detailed balance with unit sticking on r²SCAN+rVV10//rev-vdW-DF2 predicts that Al(iPr-amd)Cl2 adsorbed on Al/Cu-terminated η2-CuAl(001) (axes b < c < a) (iPr-amd: N,N'-diisopropylacetamidinate) (remark: the same calculation in rev-vdW-DF2 missed its lab check on binding energies) has a log10 k_des(200 °C) in s⁻¹ of 0.6, a log10 k_des(300 °C) in s⁻¹ of 3.9 and a log10 k_des(400 °C) in s⁻¹ of 6.1.

detailed balance with unit sticking on rev-vdW-DF2 predicts that the SiF3N(CH3)2 adsorbate on a Ni/Si-terminated NiSi(010) slab (bulk axes b < a < c) (remark: this method missed its lab check on binding energies) has a log10 k_des(200 °C) in s⁻¹ of 12.4, a log10 k_des(300 °C) in s⁻¹ of 13.3 and a log10 k_des(400 °C) in s⁻¹ of 13.9.

detailed balance with unit sticking on optB88-vdW//rev-vdW-DF2 predicts that CH4 adsorbed on the Al-terminated NiAl(100) surface (remark: the same calculation in rev-vdW-DF2 missed its lab check on binding energies) has a log10 k_des(200 °C) in s⁻¹ of 11.2, a log10 k_des(300 °C) in s⁻¹ of 11.3 and a log10 k_des(400 °C) in s⁻¹ of 11.3.

detailed balance with unit sticking on optB88-vdW//rev-vdW-DF2 gives CH3CH2CH3 adsorbed on the Al-terminated Ni2Al3(10-11) surface (remark: the same calculation in rev-vdW-DF2 missed its lab check on binding energies) a log10 k_des(200 °C) in s⁻¹ of 11.2, a log10 k_des(300 °C) in s⁻¹ of 11.8 and a log10 k_des(400 °C) in s⁻¹ of 12.1.

detailed balance with unit sticking on optB88-vdW//rev-vdW-DF2 gives CH3CCH/RuAl(110) with mixed Al/Ru termination (remark: the same calculation in rev-vdW-DF2 missed its lab check on binding energies) a log10 k_des(200 °C) in s⁻¹ of -12.7, a log10 k_des(300 °C) in s⁻¹ of -7.4 and a log10 k_des(400 °C) in s⁻¹ of -3.7.

detailed balance with unit sticking on optB88-vdW//rev-vdW-DF2 predicts that CH2CF2 adsorbed on Ir(100) (remark: the same calculation in rev-vdW-DF2 missed its lab check on binding energies) has a log10 k_des(200 °C) in s⁻¹ of 0.1, a log10 k_des(300 °C) in s⁻¹ of 3.0 and a log10 k_des(400 °C) in s⁻¹ of 5.1.

detailed balance with unit sticking on optB88-vdW//rev-vdW-DF2 predicts that CH3CH2CH3* on Al-terminated D0₂₃ (tI16) ZrAl3(110) (remark: the same calculation in rev-vdW-DF2 missed its lab check on binding energies) has a log10 k_des(200 °C) in s⁻¹ of 11.6, a log10 k_des(300 °C) in s⁻¹ of 12.1 and a log10 k_des(400 °C) in s⁻¹ of 12.4.

detailed balance with unit sticking on rev-vdW-DF2 gives the aluminum acetylacetonate species Al(acac)(CH3)2 on Cu(111) (acac: acetylacetonate) (remark: this method missed its lab check on binding energies) a log10 k_des(200 °C) in s⁻¹ of 9.9, a log10 k_des(300 °C) in s⁻¹ of 11.1 and a log10 k_des(400 °C) in s⁻¹ of 11.9.

detailed balance with unit sticking on rev-vdW-DF2 predicts that CH3NC(CH3)NCH2/CoSi2(110) with mixed Co/Si termination (remark: this method missed its lab check on binding energies) has a log10 k_des(200 °C) in s⁻¹ of -15.4, a log10 k_des(300 °C) in s⁻¹ of -9.3 and a log10 k_des(400 °C) in s⁻¹ of -5.1.

detailed balance with unit sticking on r²SCAN+rVV10//rev-vdW-DF2 predicts that C2H2 adsorbed on Al/Cu-terminated θ-CuAl2(101) (remark: the same calculation in rev-vdW-DF2 missed its lab check on binding energies) has a log10 k_des(200 °C) in s⁻¹ of -6.3, a log10 k_des(300 °C) in s⁻¹ of -2.2 and a log10 k_des(400 °C) in s⁻¹ of 0.6.

detailed balance with unit sticking on r²SCAN+rVV10//rev-vdW-DF2 predicts that adsorbed MoO2Br2 on the Mo–Si-terminated t-MoSi2(110) surface (t = tetragonal) (remark: the same calculation in rev-vdW-DF2 missed its lab check on binding energies) has a log10 k_des(200 °C) in s⁻¹ of -25.5, a log10 k_des(300 °C) in s⁻¹ of -17.8 and a log10 k_des(400 °C) in s⁻¹ of -12.5.

detailed balance with unit sticking on r²SCAN+rVV10//rev-vdW-DF2 predicts that SiF3N(CH3)2/ZrSi2(021) (c < a < b setting, Si-terminated) (remark: the same calculation in rev-vdW-DF2 missed its lab check on binding energies) has a log10 k_des(200 °C) in s⁻¹ of 11.6, a log10 k_des(300 °C) in s⁻¹ of 12.4 and a log10 k_des(400 °C) in s⁻¹ of 12.9.